Computed values

gaseous AlMe(SiMe3), name: methyl(trimethylsilyl)aluminium / ωB97M-V//ωB97X-D3(BJ) / proportion of Al 3p character in the vertically ionised molecular orbital 51 % / proportion of Al 3s character in the vertically ionised molecular orbital 17 % / proportion of Si 3p character in the vertically ionised molecular orbital 9 % / proportion of C 2p character in the vertically ionised molecular orbital 8 % / proportion of H 1s character in the vertically ionised molecular orbital 4 % / vacated-MO fraction outside the free atoms' occupied AO shells (vertical ionization) 7 %
gaseous AlH(SiMe3), name: hydrido(trimethylsilyl)aluminium / ωB97M-V//ωB97X-D3(BJ) / proportion of Al 3p character in the vertically ionised molecular orbital 56 % / proportion of Al 3s character in the vertically ionised molecular orbital 15 % / proportion of Si 3p character in the vertically ionised molecular orbital 10 % / proportion of H 1s character in the vertically ionised molecular orbital 5 % / proportion of C 2p character in the vertically ionised molecular orbital 4 % / vacated-MO fraction outside the free atoms' occupied AO shells (vertical ionization) 7 %